Within r2SCAN ΔSCF on r2SCAN+rVV10 geometries, an O atom (in CO; bonded to C) of reacted CO (turned into C2H3O (with CH3 from the slab, on Si)) on α-cristobalite SiO2(101) with a surface Si–CH3 density of 4.9 nm⁻² (adsorbed at a surface density of 0.61 × 10¹⁴ per cm²) (remark: its lab check passed, but had no case like this; other products may be lower) is found to have an O 1s core-electron binding energy (CEBE) from the adsorbate-free substrate's vacuum level on a scale anchored to one measured line of 536.82 eV, a ΔE_B(O 1s) relative to the substrate line of 0.00 eV, an O 1s XPS shift due to initial-state effects, measured from the substrate's own peak of 0.20 eV and a core-hole screening contribution to the O 1s BE shift relative to the substrate signal of -0.20 eV.